First-principles data

| Compound | Space group | System | Method | Remark | Energy of substitution [eV] |
|---|---|---|---|---|---|
| Cd4HgS3Te2 | Cm | Se substituting for Te (next to 2 Cd and 2 Hg), 1 in 6 | r2SCAN | - | -0.3 |
| Ga2S2Te | #109 | I_Te, 1 in 6 | LDA | doubtful: it includes the strain energy of another functional's geometry | 0.7 |